| Compound | Space group | System | Method | Remark | Dipole moment per step-edge period μ_step (positive for a work function decrease) [D] |
|---|---|---|---|---|---|
| Cu | Fm-3m | open step along [11-2] on the (111) surface, unreconstructed, one layer high, from the vicinal (243) surface with terraces 7.6 Å wide | LDA on rescaled PBEsol geometries | such dipoles came out smaller than the few measured ones | 0.287 |
| cobalt disilicide | - | B step (close-packed, with a triangular microfacet) on the (111) surface, fluorite structure, unreconstructed, terrace ending in a whole Si-Co-Si layer, one layer high, from the vicinal (221) surface with terraces 10.8 Å wide, lowest-energy edge termination in PBEsol at midway chemical potentials, whose least coordinated atom is Co with 6 neighbours, stoichiometric | DFT-PBEsol | rough, as it depends on the slab's thickness; such dipoles came out smaller than the few measured ones | 0.135 |
| tungsten disilicide | - | step along [1-10] on the (110) surface, C11b structure, unreconstructed, one layer high, from the vicinal (2 2 -1) surface with terraces 15.6 Å wide, third lowest-energy edge termination in PBEsol at midway chemical potentials, whose least coordinated atom is W with 5 neighbours, with 1 fewer Si atom per period than the crystal and its terraces would have | LDA on rescaled PBEsol geometries | such dipoles came out smaller than the few measured ones | 0.373 |
| cubic nickel monoaluminide | Pm-3m, #221 | step along [011] on the Al-ended (100) surface, unreconstructed, one layer high, from the vicinal (6 -1 1) surface with terraces 12.2 Å wide, third lowest-energy edge termination in PBEsol at midway chemical potentials, whose least coordinated atom is Al with 4 neighbours, with 1 more Al atom per period than the crystal and its terraces would have | RPBE on rescaled PBEsol geometries | rough, as it depends on the slab's thickness; such dipoles came out smaller than the few measured ones | -0.250 |
| cubic metallic rhodium | Fm-3m, #225 | A step (close-packed, with a square microfacet) on the (111) surface, unreconstructed, one layer high, from the vicinal (112) surface with terraces 6.2 Å wide | LDA on rescaled PBEsol geometries | such dipoles came out smaller than the few measured ones | 0.136 |
| MoSi2 | - | step along [001] on the (110) surface, C11b structure, unreconstructed, one layer high, from the vicinal (530) surface with terraces 9.0 Å wide | RPBE on rescaled PBEsol geometries | such dipoles came out smaller than the few measured ones | -0.609 |
| cubic titanium mononitride | Fm-3m, #225 | A step (close-packed, with a square microfacet) on the N-ended (111) surface, unreconstructed, one layer high, from the vicinal (335) surface with terraces 9.5 Å wide, lowest-energy edge termination in PBEsol at midway chemical potentials, whose least coordinated atom is N with 3 neighbours, with 0.33 fewer N atoms per period than the crystal and its terraces would have | LDA on rescaled PBEsol geometries | such dipoles came out smaller than the few measured ones | 0.989 |
| hexagonal ruthenium metal | P6_3/mmc, #194 | open step along [1-100] on the (0001) surface, unreconstructed, one layer high, from the vicinal (1 1 -2 11) surface with terraces 7.4 Å wide, mean of two alternating steps | LDA on rescaled PBEsol geometries | such dipoles came out smaller than the few measured ones | 0.396 |
| Al | Fm-3m | open step along [11-2] on the (111) surface, unreconstructed, one layer high, from the vicinal (354) surface with terraces 11.4 Å wide | LDA on rescaled PBEsol geometries | rough, as it depends on the slab's thickness; such dipoles came out smaller than the few measured ones | -0.108 |
| RuAl | Pm-3m | step along [1-10] on the (110) surface, unreconstructed, one layer high, from the vicinal (4 4 -1) surface with terraces 11.9 Å wide, lowest-energy edge termination in PBEsol at midway chemical potentials, whose least coordinated atom is Al with 7 neighbours, with 0.5 more Al atoms per period than the crystal and its terraces would have | r2SCAN+rVV10 on rescaled PBEsol geometries | such dipoles came out smaller than the few measured ones | 0.080 |
| Mo | Im-3m | step along [010] on the (100) surface, unreconstructed, one layer high, from the vicinal (501) surface with terraces 7.8 Å wide | DFT-PBEsol | such dipoles came out smaller than the few measured ones | 0.030 |
| hexagonal titanium | P6_3/mmc, #194 | close-packed steps (A and B in turn) on the (0001) surface, unreconstructed, one layer high, from the vicinal (01-19) surface with terraces 11.3 Å wide, mean of two alternating steps | r2SCAN+rVV10 on rescaled PBEsol geometries | run without spin, though a magnetic state lies lower; such dipoles came out smaller than the few measured ones | 0.418 |